Simulation summary

transition-state theory on rev-vdW-DF2//r²SCAN+rVV10 run on bare Ru(0001), bis(acetylacetonato)dicarbonylruthenium adsorbed on a full inhibitor layer of acetylacetone (enol) (bound by Hacac → C5H7O2* + ½ H2; 2.5 per nm²), 1.57 nm² cell, gas at 10 Pa (remark: not checked against measurements; the adsorbed precursor has a lower state, perhaps behind a barrier; the inhibitors move aside, over an unknown barrier; with estimated vibrations) finished: log10 of the equilibrium fractional coverage by the intact molecule, ignoring reactions (250 °C) = -9.0
rev-vdW-DF2//r²SCAN+rVV10 run on model SiOCH: methylated a-SiO2, 2.8 Si-CH3 nm⁻², 1.4 OH nm⁻², reaction O-H* + Mn(EtCp)2 → O-Mn(EtCp)* + EtCpH (Mn(EtCp)2 = bis(ethylcyclopentadienyl)manganese), 1.45 nm² cell (remark: r2SCAN+rVV10 missed its lab check on barriers; one patch of a glass that a learned potential made; the gas's spin state is unsure; the slab may have a lower form) finished: transition-state energy (relative to the separated reactants) = -0.57 eV
transition-state theory on r²SCAN+rVV10 run on clean (100)-oriented TiN surface, tricarbonyl(1,3-cyclohexadiene)ruthenium adsorbed on a full inhibitor layer of 3-hexyne (bound by hexyne → C6H9* + ½ H2; 2.8 per nm²), 1.78 nm² cell (remark: not checked against measurements; with estimated vibrations) finished: log10 of the rate constant of molecular desorption in s⁻¹ (150 °C) = 12.6
rev-vdW-DF2//r²SCAN+rVV10 run on a-HfO2 with an OH site density of 6.7 sites/nm², Hf(NO3)4 adsorbed on a full inhibitor layer of butanethiol (bound by BuSH + OH* → C4H9S* + H2O; 3.3 per nm²), less one molecule per cell,, 1.19 nm² cell (remark: not checked against measurements; one patch of a glass that a learned potential made) finished: molecular adsorption energy (negative if bound) = -1.44 eV
transition-state theory on r²SCAN+rVV10 run on clean W(110), HfCl4 adsorbed on a full inhibitor layer of (dimethylamino)dimethyl(3,3,3-trifluoropropyl)silane (bound by SiMe2(C2H4CF3)(NMe2) → SiC6H13NF3* + CH3*; 1.3 per nm²), 1.48 nm² cell, gas at 10 Pa (remark: not checked against measurements; the inhibitors move aside, over an unknown barrier; with estimated vibrations) finished: log10 of the equilibrium fractional coverage by the intact molecule, ignoring reactions (250 °C) = 0.0
transition-state theory on r²SCAN+rVV10 run on bare Cu(111), (cyclopentadienyl)tris(dimethylamido)hafnium adsorbed on a full inhibitor layer of isopropanol (bound by iPrOH → C3H7O* + ½ H2; 3.4 per nm²), 1.48 nm² cell (remark: not checked against measurements; with estimated vibrations) finished: log10 of the rate constant of molecular desorption in s⁻¹ (150 °C) = 12.5
transition-state theory on optB88-vdW//r²SCAN+rVV10 run on bare Mo(110), reaction [C5H4N]* + MoF6 → F* + [C5H4N]MoF5* at a full inhibitor layer of pyridine (bound by pyridine → C5H4N* + ½ H2; 4.6 per nm²), 1.54 nm² cell, gas at 10 Pa (remark: not checked against measurements; each molecule is taken to wait as the bound ion; from a constrained structure, not a true saddle; the adsorbed precursor is ionized, so this holds only at about one per cell; with estimated vibrations) finished: log10 of the rate constant of the reaction from the adsorbed state in s⁻¹ (400 °C) = -3.4
r²SCAN+rVV10 run on clean Co(0001), tetrakis(ethylmethylamido)hafnium adsorbed, 1.47 nm² cell finished: shortest distance from the molecule's Hf to the surface's Co = 2.62 Å, shortest distance from the molecule's N to the surface's Co = 2.08 Å, elongation of the molecule's most stretched Hf-N bond on adsorption = 9 %, net Bader charge of the adsorbed molecule = 0.00 e